Calculated properties

PBEsol (partly with r2SCAN force constants) + T-matrix and Boltzmann transport predicts that an As atom occupying an O lattice site (As_O) in corundum-type Ga₂O₃ (q = -1, defect density 1×10²⁰ cm⁻³, without phonon-carrier scattering, orientational average) (remark: the same calculation in r2SCAN missed its lab check on dopants that give free carriers; the defect's scattering is probably a little low) has a lattice thermal conductivity at 300 K (free paths limited by boundaries to 20 nm) of 4.67 W/(m K), a lattice thermal conductivity at 300 K (free paths limited by boundaries to 100 nm) of 6.42 W/(m K) and a lattice thermal conductivity at 300 K (free paths limited by boundaries to 1000 nm) of 8.82 W/(m K).
r2SCAN + T-matrix and Boltzmann transport gives a P atom occupying a C lattice site (P_C) in 3C-SiC (F4̄3m, #216) (q = +1, defect density 1×10²⁰ cm⁻³, without phonon-carrier scattering) (remark: this method missed its lab check on dopants that give free carriers; the defect's scattering is probably a little low; may not be converged in the phonon mesh) a lattice thermal conductivity at 300 K (free paths limited by boundaries to 20 nm) of 31.7 W/(m K), a lattice thermal conductivity at 300 K (free paths limited by boundaries to 100 nm) of 76.3 W/(m K) and a lattice thermal conductivity at 300 K (free paths limited by boundaries to 1000 nm) of 157 W/(m K).
PBEsol (partly with r2SCAN force constants) + T-matrix and Boltzmann transport predicts that a Re substitutional (Re_C) in diamond (C) (q = -1, defect density 1×10²⁰ cm⁻³, without phonon-carrier scattering) (remark: the same calculation in r2SCAN missed its lab check on dopants that give free carriers; from a small supercell, whose images affect the defect strongly) has a lattice thermal conductivity at 300 K (with only the defect's mass change) of 494 W/(m K) and a lattice thermal conductivity at 300 K (with only the defect's force-constant change) of 884 W/(m K).
HSE06 (partly with r2SCAN force constants) + T-matrix and Boltzmann transport predicts that a B interstitial (Bᵢ) in wurtzite AlN (q = +3, defect density 1×10²⁰ cm⁻³, without phonon-carrier scattering) (remark: the same calculation in r2SCAN missed its lab check on dopants that give free carriers; the defect's scattering is probably a little low; from a small supercell, whose images affect the defect strongly) has a lattice thermal conductivity at 300 K (perpendicular to c) of 132 W/(m K) and a lattice thermal conductivity at 300 K (along c) of 131 W/(m K).
HSE06 (partly with r2SCAN force constants) + T-matrix and Boltzmann transport gives a Pb atom occupying a Ga lattice site (Pb_Ga) in ZB GaAs (q = +1, defect density 1×10²⁰ cm⁻³, without phonon-carrier scattering) (remark: the same calculation in r2SCAN missed its lab check on dopants that give free carriers; the defect's scattering is probably a little low; from a small supercell, whose images affect the defect strongly) a lattice thermal conductivity at 300 K (free paths limited by boundaries to 20 nm) of 5.93 W/(m K), a lattice thermal conductivity at 300 K (free paths limited by boundaries to 100 nm) of 11.4 W/(m K) and a lattice thermal conductivity at 300 K (free paths limited by boundaries to 1000 nm) of 18.3 W/(m K).
PBEsol (partly with r2SCAN force constants) + T-matrix and Boltzmann transport gives Mg on B's site in BN (F-43m) (charge -1, no free-carrier scattering, 1e20 defects/cm³) (remark: the same calculation in r2SCAN missed its lab check on dopants that give free carriers; the defect's scattering is probably a little low) a lattice thermal conductivity at 300 K (with only the defect's force-constant change) of 443 W/(m K).
HSE06 (partly with r2SCAN force constants) + T-matrix and Boltzmann transport gives a H interstitial (Hᵢ) in monoclinic ZrO₂ (P2₁/c, #14) (defects of charge +1, no scattering by free electrons or holes, mean over crystal directions) (remark: the same calculation in r2SCAN missed its lab check on dopants that give free carriers; the defect's scattering is probably a little low; the host's anharmonic force constants fit less well than usual) a lattice thermal conductivity at 300 K (1e17 defects/cm³) of 11.1 W/(m K), a lattice thermal conductivity at 300 K (1e18 defects/cm³) of 11.1 W/(m K), a lattice thermal conductivity at 300 K (1e19 defects/cm³) of 11.1 W/(m K), a lattice thermal conductivity at 300 K (1e20 defects/cm³) of 10.7 W/(m K) and a lattice thermal conductivity at 300 K (1e21 defects/cm³) of 8.82 W/(m K).
r2SCAN + T-matrix and Boltzmann transport gives a H interstitial (Hᵢ) in α-Al₂O₃ (q = +1, defect density 1×10²⁰ cm⁻³, without phonon-carrier scattering) (remark: this method missed its lab check on dopants that give free carriers; the defect's scattering is probably a little low) a lattice thermal conductivity at 300 K (perpendicular to c) of 35.9 W/(m K) and a lattice thermal conductivity at 300 K (along c) of 37.2 W/(m K).
HSE06 (partly with r2SCAN force constants) + T-matrix and Boltzmann transport gives an As atom occupying an O lattice site (As_O) in cubic In₂O₃ (charge state +1, off-center As, free-carrier scattering neglected) (remark: the same calculation in r2SCAN missed its lab check on dopants that give free carriers; the defect's scattering is probably a little low) a lattice thermal conductivity at 300 K (1e17 defects/cm³) of 12.7 W/(m K), a lattice thermal conductivity at 300 K (1e18 defects/cm³) of 12.7 W/(m K), a lattice thermal conductivity at 300 K (1e19 defects/cm³) of 12.2 W/(m K) and a lattice thermal conductivity at 300 K (1e20 defects/cm³) of 9.48 W/(m K).
PBEsol (partly with r2SCAN force constants) + T-matrix and Boltzmann transport gives a C atom occupying a Ga lattice site (C_Ga) in zinc-blende GaP (q = +1, no scattering by free electrons or holes) (remark: the same calculation in r2SCAN missed its lab check on dopants that give free carriers; the defect's scattering is probably a little low) a lattice thermal conductivity at 300 K (1e17 defects/cm³) of 96.8 W/(m K), a lattice thermal conductivity at 300 K (1e18 defects/cm³) of 95.7 W/(m K), a lattice thermal conductivity at 300 K (1e19 defects/cm³) of 86.8 W/(m K), a lattice thermal conductivity at 300 K (1e20 defects/cm³) of 52.5 W/(m K) and a lattice thermal conductivity at 300 K (1e21 defects/cm³) of 21.0 W/(m K).
HSE06 (partly with r2SCAN force constants) + T-matrix and Boltzmann transport predicts that a Ge atom occupying a P lattice site (Ge_P) in zinc-blende AlP (F4̄3m, #216) (q = -1, defect density 1×10²⁰ cm⁻³, without phonon-carrier scattering) (remark: the same calculation in r2SCAN missed its lab check on dopants that give free carriers) has a lattice thermal conductivity at 300 K (with only the defect's mass change) of 67.2 W/(m K).
PBEsol (partly with r2SCAN force constants) + T-matrix and Boltzmann transport gives a Tl substitutional (Tl_Si) in c-Si (q = -1, no scattering by free electrons or holes) (remark: the same calculation in r2SCAN missed its lab check on dopants that give free carriers) a lattice thermal conductivity at 300 K (1e17 defects/cm³) of 129 W/(m K), a lattice thermal conductivity at 300 K (1e18 defects/cm³) of 120 W/(m K), a lattice thermal conductivity at 300 K (1e19 defects/cm³) of 96.9 W/(m K) and a lattice thermal conductivity at 300 K (1e20 defects/cm³) of 50.1 W/(m K).
PBEsol (partly with r2SCAN force constants) + T-matrix and Boltzmann transport predicts that an Al atom occupying an In lattice site (Al_In) in zinc-blende InP (uncharged) (remark: the same calculation in r2SCAN missed its lab check) has a lattice thermal conductivity at 300 K (1e17 defects/cm³) of 51.1 W/(m K), a lattice thermal conductivity at 300 K (1e18 defects/cm³) of 50.5 W/(m K), a lattice thermal conductivity at 300 K (1e19 defects/cm³) of 45.8 W/(m K), a lattice thermal conductivity at 300 K (1e20 defects/cm³) of 28.7 W/(m K) and a lattice thermal conductivity at 300 K (1e21 defects/cm³) of 12.1 W/(m K).
r2SCAN + T-matrix and Boltzmann transport gives a Fe atom occupying a Ga lattice site (Fe_Ga) in rhombohedral ZnInGaO₄ (zinc indium gallium oxide) (R3m, #160) (ordered cell, q = +1, 4 unpaired spins, no phonon-electron scattering, n_def = 1e20 cm⁻³, isotropic average) (remark: this method missed its lab check on dopants that give free carriers; leaves out scattering by the defect's spin or reorientation; the change in the bonds probably reaches beyond the atoms calculated; the real, disordered material conducts heat much less well) a lattice thermal conductivity at 300 K (with only the defect's mass change) of 24.7 W/(m K).
PBEsol (partly with r2SCAN force constants) + T-matrix and Boltzmann transport gives P on Ge's site in zinc-blende GeSi (F-43m) (ordered model, charge +1, no free-carrier scattering, 1e20 defects/cm³) (remark: the same calculation in r2SCAN missed its lab check on dopants that give free carriers; the real, disordered material conducts heat much less well) a lattice thermal conductivity at 300 K (with only the defect's mass change) of 83.8 W/(m K) and a lattice thermal conductivity at 300 K (with only the defect's force-constant change) of 98.8 W/(m K).
PBEsol (partly with r2SCAN force constants) + T-matrix and Boltzmann transport gives a Fe interstitial (Feᵢ) in β-Si₃N₄ (defect conc. 1E20/cm3, q = +1, 3 unpaired e⁻, directional avg., excl. free-carrier scattering) (remark: the same calculation in r2SCAN missed its lab check on dopants that give free carriers; the defect's scattering is probably a little low; leaves out scattering by the defect's spin or reorientation; this method makes the pure crystal's conductivity far too high) a lattice thermal conductivity at 300 K (with only the defect's force-constant change, as if it had no mass) of 140 W/(m K).